First-principles data

Task: estimate the HSE06 result for a Ga vacancy decorated with H near the interface of an Al2SiO5 overlayer on GaN(0001) (depth 3.5 Å in the GaN, Ga-polar (0001) face against Al2SiO5, interface 1) (remark: one site in one model; a metastable level; this method missed its lab check).
Answer: thermodynamic charge transition level ε(0/-1) referenced to the GaN valence band maximum 1.34 eV

Task: estimate the r2SCAN result for a Ga vacancy near the interface of pseudomorphic Al0.25Ga0.75N on GaN(0001) (4.2 Å into the Al0.25Ga0.75N from interface 1, the Ga face, (0001), of GaN against Al0.25Ga0.75N, at a site bonded to 4 N) (remark: one site in one model; one charge is only metastable; the defect moves or rebonds away from this site; a broken-symmetry spin state; the same calculation in HSE06 missed its lab check).
Answer: thermodynamic charge transition level ε(+2/+1) referenced to the GaN valence band maximum -0.31 eV

Q: What does TASK give for F on N's site with added H near the interface of Si3N4 on the polar faces of GaN (depth 6.1 Å in the GaN, Ga-polar (0001) face against Si3N4, interface 1) (remark: one site in one model; the same calculation in HSE06 missed its lab check)?
A: The thermodynamic charge transition level ε(+3/+1) referenced to the GaN valence band maximum is 1.19 eV.

Task: estimate the r2SCAN result for the N_O substitutional defect near the SiO2/GaN interface, polar-face model (a-SiO2/GaN(0001) Ga-face, interface 1, 1.3 Å into the a-SiO2, site bonded to 1 Ga and 1 Si) (remark: one site in one model; a metastable level in HSE06; includes a wider rearrangement of the stack; the same calculation in HSE06 missed its lab check).
Answer: thermodynamic charge transition level ε(+2/+1) referenced to the GaN valence band maximum 0.12 eV

Task: estimate the HISS result for oxygen vacancy near the interface of (0001)-oriented GaN with Al2O3 (1.1 Å inside the a-Al2O3 layer, measured from interface 2 with the N-face (000-1) of GaN) (remark: one site in one model; the defect moves or rebonds away from this site; a lower structure may be missing; the same calculation in HSE06 missed its lab check).
Answer: thermodynamic charge transition level ε(+2/0) referenced to the GaN valence band maximum 3.60 eV

Q: What does TASK give for V_Ga close to the coherent Al0.5Ga0.5N/GaN(0001) heterointerface, Al0.5Ga0.5N strained to GaN (4.2 Å inside GaN from its N-polar (000-1) interface with Al0.5Ga0.5N (interface 2), bonded to 4 N) (remark: one site in one model; the defect moves or rebonds away from this site; the same calculation in HSE06 missed its lab check)?
A: The thermodynamic charge transition level ε(+3/0) referenced to the GaN valence band maximum is 0.06 eV.